First-principles data

Al4CuRh3La2 (P-4m2)
functional: DFT-r2SCAN
Bader partial charge averaged over La sites: 1.54 e
Bader partial charge averaged over Rh sites: -2.59 e
Bader partial charge averaged over Cu sites: -1.12 e
Bader partial charge averaged over Al sites: 1.45 e

LaPd4Bi (F-43m)
functional: DFT-r2SCAN
volume: 19.5 Å^3/atom